DFT results

We ran GGA-PBEsol on the solute Ga on the (110) surface of Mo (Im-3m) (unreconstructed, with the step along [1-11], on the vicinal (5 4 -1) surface with terraces 11.5 Å wide, one Ga per 8.1 Å of step, with Ga in place of a step-edge Mo atom) (remark: converged only to about 0.04 eV) and found that its work function change relative to the clean surface is -0.01 eV. We ran GGA-PBEsol on cobalt as a solute on the (0001) face of Ru (P6$_{3}$/mmc) (Co substituting for a step-edge Ru atom at the close-packed A step (square microfacet), one per 8.1 Å of step, unreconstructed vicinal (01$\bar{1}$9) surface, alternating A and B steps, mean terrace width 10.5 Å) (remark: converged only to about 0.04 eV) and found that its work function change relative to the clean surface is 0.01 eV. We ran GGA-PBEsol on palladium as a solute on the (111) face of Cu (Fm$\bar{3}$m) (vicinal (332) face without reconstruction, 11.7 Å terraces separated by close-packed B ledges (triangular microfacets), one Pd solute per 7.6 Å of ledge, replacing an outermost-layer Cu atom at the centre of the terrace) (remark: converged only to about 0.04 eV) and found that its work function change relative to the clean surface is 0.06 eV.